First-principles data

The band of the antisymmetric deformation of CH3 bonded to N (11 modes per cell) at the reacting site after the step Hf-O-H* + Zr(NMe2)4 → Hf-O-Zr(NMe2)3* + HNMe2 (earlier: HfCl4 binds at O-H and loses Cl as HCl, then H2O replaces the grafted group's Cl with OH, releasing HCl (three times)) on α-cristobalite SiO₂(101) with a single-silanol density of 4.9 nm⁻² (1.6 nm² cell) was studied in r²SCAN+rVV10 (remark: such values missed their lab check in r2SCAN+rVV10; the product may have lower forms), where its harmonic wavenumber of the lowest mode in the band equals 1459 cm^-1 and its highest harmonic normal-mode frequency within the band equals 1514 cm^-1.
The band of the symmetric C-H stretch of CH3 bonded to Si (3 modes per cell) at the reacting site after the step SiMe3(NMe2) → SiMe3* + NMe2* on adsorbate-free (1̄11) face of monoclinic-phase ZrO₂ (1.3 nm² cell) was studied in r²SCAN+rVV10 (remark: such values missed their lab check in r2SCAN+rVV10; the product may have lower forms), where its harmonic wavenumber of the lowest mode in the band equals 3001 cm^-1 and its highest harmonic normal-mode frequency within the band equals 3007 cm^-1.
The band of the antisymmetric C-H stretch of CH3 bonded to N (2 modes per cell) at the reacting site after the step NMe2* → MeN=CH2* + H* (earlier: NMe2 is adsorbed alone) on bare Ru(0001) (1.0 nm² cell) was studied in r²SCAN+rVV10 (remark: such values missed their lab check in r2SCAN+rVV10; the product may have lower forms), where its harmonic wavenumber of the lowest mode in the band equals 3016 cm^-1 and its highest harmonic normal-mode frequency within the band equals 3048 cm^-1.
The band of the antisymmetric C-H stretch of CH3 bonded to Si (the higher in wavenumber of 2 such; 2 modes per cell) at the reacting site after the step SiMe3(NMe2) → SiMe3* + NMe2* on adsorbate-free β-Si₃N₄(0001) surface (1.5 nm² cell) was studied in r²SCAN+rVV10 (remark: such values missed their lab check in r2SCAN+rVV10; the product may have lower forms), where its harmonic wavenumber of the lowest mode in the band equals 3183 cm^-1 and its highest harmonic normal-mode frequency within the band equals 3197 cm^-1.